Calculations on a neutral O interstitial defect in SrBeAsH (space group #129) (32-atom supercell, referenced to the pure elements) with r2SCAN+rVV10 (remark: doubtful: it includes the strain energy of another functional's geometry) yield a ΔE_f of -3.66 eV.
With SOGGA, we obtain for a neutral missing Zn atom in Mg2CdZnTe4 (space group #121) (32-atom supercell) (remark: doubtful) a M_tot per cell of 0.258 μB and a highest spin magnetic moment among all atomic sites of 0.039 μB.
Calculations on the (0 1 0) Ni2AlP surface (space group #14) (5.4-Å-thick slab) with HSE06 yield a workfunction of 4.93 eV.
With PBEsol, we obtain for Nb3V (space group #225) (remark: without LO-TO splitting) a maximum zone-center phonon frequency (no LO-TO splitting) of 233 cm^-1.